{"formula": "reaction Ru(cod)(CO)3* → Ru(cod)(CO)2* + CO* on Ru(0001) precovered with 7.5 CO per nm²", "case": "1.59 nm² cell, cod: 1,5-cyclooctadiene", "xc": "harmonic transition-state theory on RPBE//rev-vdW-DF2", "remark": "may be too fast, as any rise to the separated fragments isn't counted", "log10 of the probability of reaction per impinging gas molecule at 300 °C, provided the layer does not block it": -15.6}
{"formula": "(10-10) surface of LaCl3", "case": "ligand transfer Cl* + Sn(acac)2 → acac* + SnCl(acac), which hands acac to a top La atom (originally bonded to 8 Cl), 1.96 nm² cell", "xc": "HSE06-D3(BJ)//r2SCAN+rVV10", "remark": "not checked against measurements", "most strongly bound state energy found, relative to the isolated reactants [eV]": -2.24, "reaction energy from the most strongly bound state found to the separated products [eV]": 1.47}
{"formula": "hydroxylated monoclinic-phase HfO2(-111) at 2.3 terminal plus 2.3 bridging OH per nm²", "case": "reaction O-H* + O-SiCl3* → (O)2SiCl2* + HCl (later ligand exchange; following O-H* + SiCl4 → O-SiCl3* + HCl; the grafted Si is bonded to two O of the surface), 1.31 nm² cell", "xc": "HSE06-D3(BJ)//r2SCAN+rVV10", "remark": "not checked against measurements; other bonds change too", "ΔE_rxn (to separated products) [eV]": 1.40, "energy of reaction to the adsorbed products, without desorption [eV]": 0.92, "desorption energy of the gaseous byproduct [eV]": 0.48}
{"formula": "In-Ga-O in the amorphous phase (In:Ga at. ratio 1:1)", "case": "O atom (bonded to 1 In and 2 Ga; 3.50 Å from the defect) at interstitial H (charge +1; as a hydroxyl; nearest metals Ga at 2.4 Å, Ga at 2.7 Å, In at 2.8 Å, In at 2.8 Å and In at 2.8 Å)", "xc": "LAK on r2SCAN geometries", "remark": "such values missed their lab check; a learned potential made the glass", "oxygen-17 quadrupolar coupling C_Q [MHz]": 4.80}
{"formula": "initially clean buckled-dimer Si(100)-p(2×2) with 13.5 F atoms added per nm²", "case": "one impact of a neutral 25 eV Ne atom, incident along the normal, aimed at a point 0.1 Å from the highest Si atom, on a line that passes 1.30 Å from F 0.8 Å above the top and 1.50 Å from F 0.6 Å above the top, slab at 0 K, depths below the host's highest atom, negative above it", "xc": "r2SCAN molecular dynamics", "remark": "one trajectory, not a mean", "ΔPE at 0.8 fs [eV]": 0.00, "ΔPE at 5 fs [eV]": 0.20, "ΔPE at 9.3 fs [eV]": 2.28, "ΔPE at 14.1 fs [eV]": 10.50, "ΔPE at 17.6 fs [eV]": 15.31, "ΔPE at 24.9 fs [eV]": 9.03}
{"formula": "α-AlF3(01-12) at its sixfold site", "case": "reaction Al* + F* + H2O(g) → Al(OH)* + HF(g) at a top Al atom (originally bonded to 6 F), 1.92 nm² cell", "xc": "rev-vdW-DF2//r2SCAN+rVV10", "remark": "not checked against measurements", "reaction energy of the ligand's uptake [eV]": 0.04}
{"formula": "free-standing (111) slab of monoclinic (P21/c) Hf0.5Zr0.5O2 with 6 cation layers", "case": "Hf and Zr in alternate planes, bare, doped with 2 Y for Hf and 1 O vacancy per 49 Å² cell, dopants in the outermost cation layer", "xc": "r2SCAN+rVV10", "remark": "not checked against measurements; the k-mesh can miss a band edge", "ionization energy of the surface near the dopants [eV]": 6.70, "VBM depth below the far-side vacuum level [eV]": 7.05, "EEA at the dopant-side face [eV]": 2.54, "electron affinity Eea of the film face away from the dopants [eV]": 2.89, "computed E_gap (counting any surface states) [eV]": 4.2}
{"formula": "antiparallel bilayer of H-WTe2 on ZrS2 sliding from AbC AcA to AbC BaB stacking", "case": "sites lettered from the bottom, anions in capitals, strained to a common lattice", "xc": "rev-vdW-DF2", "remark": "not checked against measurements; rough, as the gap is nearly or fully closed", "change in the vacuum-to-vacuum electric potential difference, top minus bottom [mV]": -70.8, "switchable 2D polarization (half the absolute change in out-of-plane dipole moment per unit area) [pC/m]": 0.313}
{"formula": "H elimination from adsorbed SiHI3 to adsorbed SiI3 on Si-terminated ZrSi2(021) (lattice axes c < a < b)", "xc": "r2SCAN+rVV10//rev-vdW-DF2", "remark": "the same calculation in rev-vdW-DF2 missed its lab check; the path may rise further; only an estimate, as no saddle converged", "intrinsic activation energy of the surface step, from the adsorbed reactant [eV]": 0.10, "TS energy vs. gas-phase reactant [eV]": -0.61}
{"formula": "an adatom of Pd on free-standing monolayer GaS", "xc": "r2SCAN+rVV10 with spin–orbit coupling", "remark": "the same atoms are lower as another defect; such values missed their lab check", "charge-state transition level (0/-1) referenced to the VBM [eV]": 2.45, "charge-state transition level (0/-1) under the CBM [eV]": 0.35, "vacuum-aligned ε(0/-1) [eV]": -4.04}
{"formula": "Zr_Ti in TiSi(210) (Si/Ti-terminated, site depth 5.1 Å)", "case": "axes b < c < a", "xc": "BEEF-vdW on rescaled rev-vdW-DF2 geometries", "remark": "the same calculation in rev-vdW-DF2 missed its lab check on pure metals", "substitution energy E_sub (Zr on the Ti site, elemental solid reference states) [eV]": -0.03}
{"formula": "HfZrO4", "sg": "Pc, monoclinic", "case": "substitutional silicon impurity at the hafnium site next to a substitutional aluminum impurity at the hafnium site, polar orthorhombic phase, Hf and Zr in alternate (001) planes, charge 0, spin 1/2, about C1 symmetry, nucleus: O with 1 Hf at 2.05 Å, 1 Al at 2.08 Å, 1 Zr at 2.17 Å and 1 O at 2.19 Å, 2.19 Å from the atom with the most spin", "xc": "hybrid DFT (HSE06)", "remark": "a lower, rearranged state exists", "atomic p spin population ρp (PAW sphere) [electrons]": 0.237}